{"compound": "SrSc2O4", "space_group": "Pnma", "method": "DFT (r2SCAN)", "pressure coefficient of the mean refractive index [10⁻³ per GPa]": 0.93, "stress-optical constant C_max [per TPa]": 1.18, "maximum M2 (longitudinal acoustic mode) [10⁻¹⁵ s³/kg]": 0.11, "maximum Brillouin figure of merit n⁷p²/(ρv) [10⁻⁹ m² s/kg]": 13.0}
{"compound": "As2InK2Rb", "space_group": "#57", "method": "r²SCAN+rVV10", "lattice contribution to the thermal conductivity at 300 K, maximized over direction (Boltzmann equation, r2SCAN functional) [W/(m·K)]": 1.03}
{"compound": "NiAs-type magnesium telluride", "system": "(11-24) face", "method": "DFT-PBEsol", "γ_surf [J/m2]": 0.44}
{"compound": "S8Te6W7", "space_group": "#174", "method": "r²SCAN+rVV10", "remark": "with spin-orbit coupling", "energy relative to competing phases [meV atom⁻¹]": 42}
{"compound": "zircon scandium vanadate", "method": "r²SCAN+U", "mass per unit volume [g/cm^3]": 3.77, "energy relative to competing phases [meV atom⁻¹]": -53, "experiment": "density = 3600 kg/m³"}
{"compound": "Ca2IrSr3Zr", "space_group": "#129", "system": "wavelength: 633, thickness: 10", "method": "DFT (r2SCAN)", "lowest principal plasma energy [eV]": 1.06, "intermediate-to-maximum principal plasma frequency ratio": 1, "reflectivity at 633 nm [%]": 55, "localized surface plasmon resonance quality factor −ε1/ε2 at 633 nm": 0.63, "lightness in CIE L*a*b* colour space": 76, "redness (a*)": -1}
{"compound": "ordered Mg0.8Zn0.2S", "space_group": "#156", "method": "hybrid DFT (HSE06)", "computed Eg^dir [eV]": 2.98, "mass per unit volume [g/cm^3]": 2.93, "energy relative to competing phases [meV atom⁻¹]": 68}
{"compound": "zinc-blende aluminum nitride", "system": "temperature: 300", "method": "Boltzmann equation in r²SCAN", "average lattice thermal conductivity at 300 K from the Boltzmann transport equation with r2SCAN [W/(m·K)]": 312.63, "lattice thermal conductivity along the least conductive direction at 300 K (r2SCAN) [W/(m·K)]": 313, "κph anisotropy ratio (max/min, 300 K, r2SCAN-BTE)": 1.00, "⟨Γ/ω⟩ (phonon BTE, r2SCAN, 300 K) [%]": 0.20, "ratio of coherence conductivity κc to total lattice thermal conductivity κL at 300 K (BTE with the r2SCAN functional) [%]": 1.00, "experiment": "AlN (P63mc): thermal conductivity = 260 W/(m K) (substrate ceramic)"}